* 4H-SiC [P63mc], Cl on C's site next to a vacancy of C, 4H polytype, charge +2, spin 1/2, on the quasi-cubic site of C and the quasi-cubic site of C, about C1 symmetry, nucleus: Cl with 3 Si at 2.23 to 2.29 Å, part of the defect, 3.59 Å from the atom with the most spin: DFT-HSE06 (remark: the isotropic part lacks core polarization; in a test radical the isotropic part was over 25% off the all-electron value) ³⁵Cl isotropic hyperfine coupling constant -7.78 MHz, b(³⁵Cl) (with A∥ = a + 2b) -0.47 MHz
* C [#227], substitutional Cl (ClC), charge -1, spin 1, about C2v symmetry, nucleus: Cl with 4 C at 1.73 to 2.08 Å, part of the defect, 2.08 Å from the atom with the most spin: r2SCAN on HSE06 geometries (remark: the isotropic part lacks core polarization; in a test radical the isotropic part was over 25% off the all-electron value) ³⁵Cl isotropic hyperfine coupling constant 250 MHz, b(³⁵Cl) (with A∥ = a + 2b) -16.1 MHz
* monoclinic ZrO2, Cl atom occupying an O lattice site (ClO), charge 0, spin 1/2, on the O site with 3 Zr at a mean 2.09 Å, about C1 symmetry, nucleus: Cl with 3 Zr at 2.44 to 2.60 Å and 3 O at 2.64 to 2.71 Å, part of the defect, 2.44 Å from the atom with the most spin: DD-PBE0 on HSE06 geometries (remark: the isotropic part lacks core polarization) ³⁵Cl isotropic hyperfine coupling constant -2.84 MHz, b(³⁵Cl) (with A∥ = a + 2b) -0.35 MHz
* sapphire (Al2O3), Cl–vacancy defect pair (ClO–VAl), charge +1, spin 1/2, about C1 symmetry, nucleus: Cl with 1 O at 1.67 Å and 2 Al at 2.55 to 2.57 Å, part of the defect, 2.26 Å from the atom with the most spin: r2SCAN on HSE06 geometries (remark: the ground state is unsure; the isotropic part lacks core polarization; in a test radical the isotropic part was over 25% off the all-electron value) ³⁵Cl isotropic hyperfine coupling constant 92.6 MHz, b(³⁵Cl) (with A∥ = a + 2b) 39.4 MHz